Task: estimate the r2SCAN+rVV10 result for Sn-119 Mossbauer data on Ba2Ag3SnSb4 (space group P-4m2, No. 115).
Answer: Sn IS vs. CaSnO3 or SnO2 2.64 mm/s, quadrupole splitting ΔE_Q of Sn 1.39 mm/s, electric field gradient V_zz at Sn -16.8 ×10²¹ V/m² and EFG asymmetry (Sn) 0.00

Q: What does DFT-r2SCAN give for Sn-119 Mossbauer data on Ca2Zn2Sn (space group Cmmm, No. 65)?
A: The Sn IS vs. CaSnO3 or SnO2 is 1.97 mm/s, the quadrupole splitting ΔE_Q of Sn is 1.65 mm/s, the electric field gradient V_zz at Sn is -18.0 ×10²¹ V/m² and the EFG asymmetry (Sn) is 0.81.